CsRbPdGe2 (P-6m2) by DFT (PBEsol) (remark: without LO-TO splitting) → top optical phonon 379 cm-1